Calculated properties

- surface reaction TaBr(a) → Ta(a) + Br(a) over Al-terminated Al3Ta(110) precovered by Al at 6.5 per nm², 1.4 nm² of surface per periodic cell: harmonic transition-state theory on rev-vdW-DF2 (remark: this method missed its lab check on clean surfaces' barriers; the barrier may be too high, as the path starts above the reactants' lowest state; the surface itself rearranges) log10 of the rate constant of the forward reaction in s⁻¹ at 200 °C 0.5, log10 of the rate constant of the forward reaction in s⁻¹ at 300 °C 2.6, log10 of the rate constant of the forward reaction in s⁻¹ at 400 °C 4.0